First-principles data

silver cadmium oxide (Ag₂CdO₄) (space group I4₁/amd); r2SCAN meta-GGA; shortest Ag–O bond length 2.01 Å; shortest Cd–O bond length 2.19 Å
tantalum arsenide (Ta₅As₄) (space group I4/m); r2SCAN meta-GGA; interband imaginary permittivity ε″ at 3 eV 13; interband imaginary permittivity ε″ at 5 eV 12